First-principles data

## rhombohedral perovskite AlBiO3
PBE+D3(BJ) results
remark: doubtful
shortest distance from Bi to another atom: 2.361 Å

## LiBiO3 in C2/m
PBEsol results
shortest distance from Bi to another atom: 2.120 Å

## BiSb in P2_1/m, monoclinic
PBE results
shortest distance from Bi to another atom: 3.034 Å

## BiTaO4 in C2/c
PBEsol results
shortest distance from Bi to another atom: 2.331 Å

## α-BiI in C2/m, monoclinic
r2SCAN+D3(BJ) results
shortest distance from Bi to another atom: 3.026 Å